According to LAK with a full core hole on r2SCAN geometries, the O atom (of those within 4 Å) whose 1s level changes most at an O vacancy (charge 0) in melt-quenched amorphous InGaZnO₄ (quench rate 3 K/ps) (remark: such values missed their lab check; a learned potential made the glass; some sites may ionize in a larger cell; some sites include a lasting rearrangement of the glass) has a site-to-site variation in the centroid shift of the oxygen K-edge absorption spectrum (1σ, 31 sites) of 0.21 eV, a mean O K-edge XAS centroid shift for the 5 sites bonded to 1 In and 2 Ga, relative to the same atom in the defect-free structure of 0.09 eV and an O K-edge NEXAFS centroid shift from the defect-free reference at the same atom, averaged over 6 sites with 1 In, 1 Ga and 1 Zn nearest neighbors of -0.07 eV. According to HISS, interstitial O near the interface of SiO₂ on the polar faces of 4H-SiC (0.4 Å into the amorphous SiO2 from interface 2, the C face, (000-1), of 4H-SiC against SiO2, bonded to 1 C + 1 Si at charge +1, bonded to 3 Si at charge -2) (remark: one site in one model; the same calculation in HSE06 missed its lab check) has an effective electron correlation energy, U_eff, of the defect in charge state 0 of 5.16 eV and an effective electron correlation energy, U_eff, of the defect in charge state -1 of -0.89 eV. According to RPBE-D3(0) on r2SCAN+rVV10 geometries, one Se atom on free-standing graphene with one divacancy (V2) (remark: r2SCAN+rVV10 missed the one such barrier measured; bonds of the sheet break open; only between two bound sites, not for getting free; partly strain, at r2SCAN+rVV10's lattice constant) has a sheet-crossing barrier E_b referenced to the landing site of 0.27 eV. According to LAK with a full core hole on r2SCAN geometries, an O atom (neighbours Ga at 1.89 Å (which has 4 O), Ga at 1.92 Å (4 O), Ga at 1.94 Å (4 O); 2.19 Å from the defect) at an O vacancy (charge +2; the missing O was bonded to 3 Ga; nearest metals Ga at 1.7 Å, Ga at 1.9 Å, Ga at 2.5 Å, Ga at 3.3 Å and Zn at 3.3 Å) in Ga-Zn-O in the amorphous phase (Ga:Zn at. ratio 2:1) (1 eV broadening, energy scale calibrated to ZnO's measured peak) (remark: such values missed their lab check; a learned potential made the glass; includes a lasting rearrangement of the glass) has an O K-edge absorption onset at a cross section of 0.25 Mb of 532.51 eV, a normalized first moment of the O K-edge XAS spectrum over 528–548 eV of 538.71 eV, an energy position of peak 1 of 2 in the O K-edge X-ray absorption near-edge structure of 533.9 eV and an energy position of oxygen K-edge XANES peak 2 of 2 of 540.4 eV. At the r²SCAN level, Ru substituting for Ni at the coincidence interface of NiAl(110) with Ru(0001) (one solute atom per 0.93 nm², matched at 8:15 surface cells, rotated by 30°, Ru strained by -0.2% and -2.2%) (remark: this method missed its lab check; an idealized interface, with no sites tried inside the Ru; the conductor would break within itself first) shows a change in ideal work of separation per segregant atom, Rice-Wang thermodynamic model, segregant on the NiAl fracture surface (negative if embrittling) of 0.16 eV and an areal change in work of separation caused by the solute (negative if embrittling), solute on the NiAl fracture surface of 0.03 J m-2. According to r²SCAN, a Si dangling bond (backed by two Si and one Ge, a centre of the Pb family) near the interface of SiO₂/Si₀.₅Ge₀.₅(001) interface with the Si₀.₅Ge₀.₅ strained to Si (0.9 Å into the Si0.5Ge0.5 from interface 1, total charge 0, reaction: Si-H → H in one of that atom's back bonds) (remark: one path at one site in one model; only H's modes are counted, with one too many at the saddle; the same calculation in HSE06 missed its lab check) has a ΔZPE of the forward barrier for H of -0.002 eV, a ΔZPE of the forward barrier for D of -0.001 eV, a zero-point energy correction to the reverse barrier for hydrogen of -0.010 eV, a ΔZPE‡_rev (D) of -0.007 eV, a zero-point energy contribution to ΔE of reaction, with hydrogen of 0.008 eV and a ZPE correction to the reaction energy (D) of 0.006 eV. At the LAK on r2SCAN geometries level, BAs (F-43m) with Si on 6.25% of the B sites (2.3×10²¹ cm⁻³) (periodic array of neutral dopants, at the undoped r2SCAN lattice, no spin-orbit coupling) (remark: not checked against measurements) shows an impurity scattering potential for electrons (rms matrix element times cell volume) at q = 1.31 Å⁻¹ and 0.22 eV from the conduction band edge of 35 eV Å³. According to PBEsol on HSE06 geometries, the Nb_{Hf}-Si_{Hf} associate in m-hafnia (charge -1, spin 1, about C1 symmetry, nucleus: Nb with 7 O at 2.10 to 2.31 Å, part of the defect and with the most spin) (remark: not checked against measurements) has a ⁹³Nb quadrupolar coupling constant (C_Q) of -57.4 MHz. At the PBEsol on HSE06 geometries level, the As_{Ga}-V_{Ga} associate in zinc-blende gallium arsenide (charge -2, spin 1/2, about Cs symmetry, nucleus: As with 4 As at 2.50 to 2.58 Å, part of the defect, 2.58 Å from the atom with the most spin) (remark: the isotropic part lacks core polarization; in a test radical the isotropic part was over 25% off the all-electron value) shows an isotropic part of the ⁷⁵As hyperfine interaction of 1983 MHz and a b(⁷⁵As) (anisotropic hf term, A∥ = a + 2b) of 11.8 MHz. At the rev-vdW-DF2 level, atomic H adsorbed on Si-terminated Mo3Si(110) precovered with 17.7 Si per nm² (1.35 nm² cell) (remark: the surface itself rearranges; the layer rearranges into a lower form than its reference; the search may have missed a lower arrangement of the layer) shows a total net Bader charge summed over the adsorbate atoms of -0.60 e, an adsorption-induced work function shift Δφ of 0.02 eV and a largest harmonic frequency of the adsorbed species of 1953 1/cm. According to r²SCAN, vacancy-mediated iron diffusion in tantalum carbide (Fm3̄m) (on C's site, paired with a vacancy of C, rich limits set by the pure elements or spontaneous vacancies, ignoring other compounds) (remark: this method missed its lab check; diffusion in real samples may be far faster) has a Ta-rich activation energy for diffusion via equilibrium vacancies of 2.29 eV and a C-rich activation energy for diffusion via equilibrium vacancies of 2.92 eV. At the RPBE + harmonic transition-state theory on rescaled r2SCAN geometries and vibrations level, chlorine hopping between interstitial positions in dititanium nitride (P4₂/mnm) (at rest Cl takes a site of N and pushes that atom out, in the fastest direction, along [001]) (remark: not checked against measurements; the lowest interstitial has a host atom off its site, which may take a high barrier to reach; in the undisturbed crystal it would dissolve less, bind to vacancies more strongly and perhaps move faster; one saddle of the network is mostly a move of host atoms, with an assumed prefactor; reaching this path from the most stable site may cost more) shows a log₁₀ D (D in m²/s) at 100 °C of -10.5, a log₁₀ D (D in m²/s) at 400 °C of -9.1, a log₁₀ D (D in m²/s) at 800 °C of -8.4, an activation energy for diffusion from the Arrhenius slope at 400 °C of 0.23 eV and a log10 D_0 (D_0 in m²/s, T = 400 °C) of -7.3. According to RPBE ΔSCF on r2SCAN+rVV10 geometries, a C atom (in C6H14N; bonded to H, N and 2 C; C-N 1.50 Å, C-C 1.53 to 1.54 Å) of the adsorbed product of the step SiH3(NiPr2) → SiH3* + NiPr2* on W(110), with half a layer of O in threefold hollows (2×1) (coverage 0.88 per nm²) (remark: its lab check passed, but had no case like this; the product may have lower forms) has a C 1s core-level binding energy (CLBE, Fermi-level reference, aligned to one measured peak) of 285.16 eV. At the ωB97X-D3(BJ) level, the silylation channel of the gas-phase MoO₂Br₂ + Si₂Cl₆ reaction leading to MoO₂(SiCl₃)Br + SiBrCl₃ shows a length of the newly formed Si–Br bond in the second product of 2.18 Å, a Si-Br Mayer BO (bond formed, product 2) of 1.25 and a Hirshfeld (stockholder) charge on the second product's Si atom of 0.32 e. According to HSE06 on r2SCAN geometries, bulk GaN (P63mc) in which indium occupies 6.25% of the gallium positions (impurity density 2.7×10²¹ cm⁻³) (periodic array of neutral dopants, at the undoped r2SCAN lattice, no spin-orbit coupling) (remark: this method missed its lab check) has a theoretical change in E_g with doping (host-like valence edge to host-like conduction edge) of -0.141 eV. At the rev-vdW-DF2 level, the reaction TiCpCl2* → TiCpCl* + Cl* on Si/Ti-terminated Ti5Si3(0001) (remark: this method missed its lab check; the program warned about an electronic state; an adsorbate's ring lies on the surface, and has nearly left its metal) shows an activation barrier relative to the adsorbed reactant of 0.41 eV. According to HSE, Ga-on-As substitution close to the Al₂O₃/In₀.₅Ga₀.₅As(001) interface, In₀.₅Ga₀.₅As cation-terminated (5.0 Å into the In0.5Ga0.5As from interface 1, the upper cation-terminated (001) face of In0.5Ga0.5As against Al2O3, at a site bonded to 2 Ga + 2 In) (remark: one site in one model; shallow levels aren't counted) has a thermodynamically stable charge state for E_F at the In₀.₅Ga₀.₅As valence band maximum of 0.00 e and a thermodynamically stable charge state at E_F = E_CBM in In₀.₅Ga₀.₅As of -1 e. At the r²SCAN level, a Ga atom (bonded to 5 O; 2.64 Å from the defect) at an O vacancy (charge 0; the missing O was bonded to 2 In and 2 Ga; nearest metals Ga at 1.3 Å, In at 1.9 Å, In at 2.2 Å, Ga at 2.6 Å and Ga at 3.6 Å) in amorphous In-Ga oxide (In:Ga = 1:1) (remark: not checked against measurements; a learned potential made the glass; with the core hole its sign may differ) shows an initial-state ΔBE(Ga 1s) vs. the Ga mean in the defect-free film of 0.32 eV and a Ga 1s binding energy shift in the initial-state approximation, relative to the same atom without the defect of 0.17 eV. According to transition-state theory on rev-vdW-DF2//r2SCAN+rVV10, the etch step (*Si)2(*SiBr)SiBr + Cl2(g) → (*Si)2SiBrCl + *SiBrCl (Cl2 breaking the Si-Si dimer bond) on Si(100)-(2×1), with one Br on each dimer atom (1.18 nm² cell) (remark: r2SCAN+rVV10 missed its lab check on barriers; a lower path may exist) has a common logarithm of the rate in s⁻¹ per empty site for crossing the barrier from the gas at 1 Torr and 25 °C of -7.9, a common logarithm of the rate in s⁻¹ per empty site for crossing the barrier from the gas at 1 Torr and 250 °C of -3.5, a common logarithm of the rate in s⁻¹ per empty site for crossing the barrier from the gas at 1 Torr and 600 °C of -0.9, a log₁₀ of the surface reaction rate constant k (s⁻¹) from the adsorbed state at 25 °C of -1.5 and a log₁₀ of the surface reaction rate constant k (s⁻¹) from the adsorbed state at 250 °C of 4.2. At the GGA-PBEsol level, the band of the antisymmetric deformation of CH3 bonded to two Si (mixed with the antisymmetric deformation of CH3 bonded to N; the higher in wavenumber of 2 such; one mode per cell) at the reacting site after the step SiMe3(NMe2) → SiMe3* + NMe2* on bare (0001) facet of β-phase Si₃N₄ (1.5 nm² cell) (remark: not checked against measurements; the product may have lower forms) shows an out-of-plane IR intensity per cell of 1.5 km/mol. At the LAK on r2SCAN geometries level, a Zn atom (neighbours O at 1.91, 1.95 and 2.04 Å; H at 1.60 Å; nearest metal In at 2.86 Å; 1.6 Å from the defect) at an O vacancy holding one H (charge -1; as H on metal; the missing O was bonded to 3 In and 1 Zn; nearest metals Zn at 1.7 Å, In at 1.9 Å, In at 2.7 Å, Zn at 3.1 Å and In at 3.2 Å) in amorphous In-Ga-Zn oxide (In:Ga:Zn = 5:1:6) (remark: such values missed their lab check; a learned potential made the glass; metals trap two of the electrons, and in HSE06 such forms are almost never as stable as charge +1) shows a ⁶⁷Zn quadrupole coupling constant (C_Q) of 19.5 MHz and a quadrupole asymmetry parameter η of 0.39. According to transition-state theory on ωB97M-V//r2SCAN+rVV10, the reaction O-WCl4* + H2O → O-WCl3(OH)* + HCl (co-reactant's ligand exchange; following O-H* + WCl5 → O-WCl4* + HCl; the grafted W is bonded to one O of the surface) on hydroxylated α-Al₂O₃(0001) surface (15.3 bridging OH nm⁻²) (1.37 nm² cell) (remark: r2SCAN+rVV10 missed its lab check on barriers) has a log10 k (s⁻¹) for barrier crossing from the adsorbed state, 300 °C of 3.8 and a log10 k (s⁻¹) for barrier crossing from the adsorbed state, 400 °C of 5.1. According to r²SCAN, Asᵢ in zinc-blende boron phosphide (F4̄3m) (charge +1) has a 2nd shortest As-P interatomic distance around As of 2.45 Å and a bond-stretching force constant between arsenic and its 2nd closest phosphorus atom of 5.9 eV/Å². According to optB86b-vdW on r2SCAN geometries, Bi on Ta's site in Ta4N3 (I4/mmm) (vacancy-ordered rock-salt structure, the lowest of the inequivalent sites) (remark: not checked against measurements) has a Bi impurity formation energy, referenced to bulk Bi and bulk Ta of 5.61 eV. According to transition-state theory with Eckart tunneling on PBE0-D3(BJ)//ωB97X-D3(BJ), the gas-phase formation of WO(NH₂)₄ and HF from WO(NH₂)₃F and NH₃ by protonolysis (remark: the same calculation in ωB97M-V missed its lab check on rates) has a log10 rate constant (cm3 molecule-1 s-1, 100 °C, high-P limit) of -24.7, a log10 rate constant (cm3 molecule-1 s-1, 200 °C, high-P limit) of -21.5, a log10 rate constant (cm3 molecule-1 s-1, 300 °C, high-P limit) of -19.7 and a log10 rate constant (cm3 molecule-1 s-1, 400 °C, high-P limit) of -18.6. According to GGA-PBEsol, polar orthorhombic (Pca21) ZrO₂ with Ca on 6.25% of the cation sites and compensating vacancies on 3.12% of the O sites ((111) film at 0% biaxial strain, one quasi-random Zr30Ca2O62 cell, lowest unconstrained path found for polarization reversal in 32 formula units) (remark: not checked against measurements; the polar phase is strongly distorted) has a polarisation switching barrier of 54.1 meV per formula unit. At the r²SCAN level, an In atom (neighbours O at 2.01, 2.05, 2.05 and 2.14 Å; nearest metal Ga at 3.25 Å; 2.36 Å from the defect) at an O vacancy (charge +2; the missing O was bonded to 3 In; nearest metals In at 2.2 Å, In at 2.4 Å, In at 2.7 Å, Ga at 2.8 Å and Zn at 3.3 Å) in amorphous InGaZnO_x (In/Ga/Zn molar ratio 2/3/1) (remark: not checked against measurements; a learned potential made the glass; without the cell's charged background, about 0.2 eV higher per unit of positive charge; with the core hole its sign may differ) shows an initial-state ΔBE(In 1s) vs. the In mean in the defect-free film of 0.24 eV and an In 1s binding energy shift in the initial-state approximation, relative to the same atom without the defect of 0.60 eV. According to r²SCAN, an O atom (bonded to 2 In and 1 Ga; 3.25 Å from the defect) at interstitial H (charge -1; as a hydroxyl; nearest metals In at 2.6 Å, In at 2.7 Å, Ga at 2.7 Å, In at 2.8 Å and In at 3.0 Å) in amorphous In-Ga-Zn oxide (In:Ga:Zn = 2:1:2) (remark: not checked against measurements; a learned potential made the glass; it may ionize in a larger cell; metals trap two of the electrons, and in HSE06 such forms are almost never as stable as charge +1; includes a lasting rearrangement of the glass; without the cell's charged background, about 0.2 eV higher per unit of positive charge; with the core hole its sign may differ) has an initial-state ΔBE(O 1s) vs. the O mean in the defect-free film of 0.13 eV and an O 1s binding energy shift in the initial-state approximation, relative to the same atom without the defect of -0.21 eV. According to rev-vdW-DF2 on r2SCAN+rVV10 geometries, the reaction P-O + HCl → P-Cl + H-O of one molecule with one P-O bond in BPSG dielectric containing three boron and two phosphorus atoms per 14 silicon atoms (represented by Si₂₈B₆P₄O₇₅) (at one 1.56 Å bond picked as typical, with the attacked P bonded to 4 O, and the leaving O to 1 P and 1 Si at an angle of 147° to the bond) (remark: the same calculation in r2SCAN+rVV10 missed its lab check on reaction energies; the glass is a bond-switching model) has an overall reaction energy from the free gas molecule and guest-free glass to the product (negative if downhill) of 0.41 eV. At the HSE06-D3(BJ)//r2SCAN+rVV10 level, the etch step (*O)SiF3 + HF(g) → *OH + SiF4(g) (HF breaking the last Si-O back bond, with a neighbouring group of the surface as the proton's relay; once the site has reacted with 2 HF; the site also has a dative bond to *NH2) on amorphous Si₂N₂O with NH₂, OH and NH surface densities of 1.7, 3.4 and 3.4 nm⁻², respectively (at the Si that starts bonded to F at 1.64, F at 1.64, F at 1.67, N at 1.74 and O at 1.77 Å, whose 1.77 Å bond breaks, 1.18 nm² cell) (remark: one patch of a glass that a learned potential made; one site of one small amorphous model; the reference surface relaxed to a lower form; the surface is metastable, as it has a lower form) shows a theoretical energy gap E_g of the thin slab with its surface states prior to the reaction of 5.29 eV, an E_HOMO (slab, before reaction, vs. vacuum) of -6.74 eV and an E_LUMO − E_vac of the slab before reaction of -1.46 eV. According to RPBE//rev-vdW-DF2, Ir(hfac)(CO)2 adsorbed on Ir(111) precovered with 15.5 Zn per nm² (1.61 nm² cell, hfac: hexafluoroacetylacetonate) (remark: the same calculation in rev-vdW-DF2 missed its lab check on clean surfaces; it binds differently on the clean surface) has a ΔE_ads relative to the clean surface (positive = weaker adsorption) of 1.19 eV. According to GGA-PBEsol, Ta at the fcc Rh Σ9 (221)[11̄0] symmetric tilt GB (one solute atom per 0.87 nm²) (remark: the same calculation in r2SCAN missed its lab check) has a solute segregation energy to the lowest-energy site from a substitutional site in bulk Rh (negative if bound) of -0.22 eV.